DFT results

Y4AuZn2Al (R-3m) was studied in PET-OMat-S (machine-learned potential), where its stiffness matrix element C44 equals 27.21 GPa, its polycrystalline Poisson's ratio ν (Hill average) equals 0.296, its longitudinal sound velocity v_l (polycrystalline) equals 4.050 km s⁻¹, its transverse elastic wave velocity in the polycrystal equals 2.179 km s⁻¹ and its Debye temperature Θ_D from the average sound velocity equals 254.0 K. Hf2Ta3VC6 (P-3m1) was studied in SevenNet-l3i5 (machine-learned potential), where its stiffness matrix element C44 equals 193.5 GPa, its polycrystalline Poisson's ratio ν (Hill average) equals 0.268, its longitudinal sound velocity v_l (polycrystalline) equals 6.443 km s⁻¹, its transverse elastic wave velocity in the polycrystal equals 3.628 km s⁻¹ and its Debye temperature Θ_D from the average sound velocity equals 535.3 K. SrMgC2O6 (R-3) was studied in SevenNet-l3i5 (machine-learned potential), where its stiffness matrix element C44 equals 28.72 GPa, its polycrystalline Poisson's ratio ν (Hill average) equals 0.311, its longitudinal sound velocity v_l (polycrystalline) equals 6.245 km s⁻¹, its transverse elastic wave velocity in the polycrystal equals 3.268 km s⁻¹ and its Debye temperature Θ_D from the average sound velocity equals 476.9 K. Within PET-MAD-S 1.6 (machine-learned potential), MgTiAu2 (P63/mmc) is found to have a stiffness matrix element C44 of 22.42 GPa, a polycrystalline Poisson's ratio ν (Hill average) of 0.333, a longitudinal sound velocity v_l (polycrystalline) of 3.954 km s⁻¹, a transverse elastic wave velocity in the polycrystal of 1.979 km s⁻¹ and a Debye temperature Θ_D from the average sound velocity of 251.5 K. Mg3HgO4 (P-43m) was studied in vdW-DF3-opt1, where its stiffness matrix element C44 equals 52.19 GPa, its polycrystalline Poisson's ratio ν (Hill average) equals 0.366, its longitudinal sound velocity v_l (polycrystalline) equals 5.434 km s⁻¹, its transverse elastic wave velocity in the polycrystal equals 2.500 km s⁻¹ and its Debye temperature Θ_D from the average sound velocity equals 355.2 K. La4SnP (P4/mmm) was studied in PET-MAD-S 1.6 (machine-learned potential), where its stiffness matrix element C44 equals 7.07 GPa, its polycrystalline Poisson's ratio ν (Hill average) equals 0.419, its longitudinal sound velocity v_l (polycrystalline) equals 3.310 km s⁻¹, its transverse elastic wave velocity in the polycrystal equals 1.237 km s⁻¹ and its Debye temperature Θ_D from the average sound velocity equals 130.7 K. Within DFT (PBEsol), Zn2SnSiAs4 (I-42m) is found to have a stiffness matrix element C44 of 48.22 GPa, a polycrystalline Poisson's ratio ν (Hill average) of 0.272, a longitudinal sound velocity v_l (polycrystalline) of 4.742 km s⁻¹, a transverse elastic wave velocity in the polycrystal of 2.655 km s⁻¹ and a Debye temperature Θ_D from the average sound velocity of 309.4 K. Within DFT (PBEsol), KZnSb (P4/nmm) is found to have a stiffness matrix element C44 of 10.48 GPa, a polycrystalline Poisson's ratio ν (Hill average) of 0.276, a longitudinal sound velocity v_l (polycrystalline) of 3.137 km s⁻¹, a transverse elastic wave velocity in the polycrystal of 1.745 km s⁻¹ and a Debye temperature Θ_D from the average sound velocity of 190.3 K.